r2SCAN predicts that Cu2AuZnAl intermetallic (space group P21/m, No. 11) has an average QTAIM atomic volume of Cu of 13.7 Å^3, an average QTAIM atomic volume of Au of 25.7 Å^3, an average QTAIM atomic volume of Zn of 13.9 Å^3 and an average QTAIM atomic volume of Al of 8.1 Å^3.
r2SCAN gives Mg3Ge2 (space group P43212) an absorption cross section per unit volume of a small sphere in water from 400 to 700 nm of 9.5 μm²/μm³ and an absorption cross section per unit volume of a small sphere in water from 700 to 1350 nm of 3.0 μm²/μm³.